First-principles data

Formula	System	Theory	Remark	Mixing energy relative to isostructural Sn2S3Se and Hf2S3Se sheets [meV atom⁻¹]
Hf3SnS6Se2	sheet	SCAN	doubtful: it includes the strain energy of another functional's geometry	39.89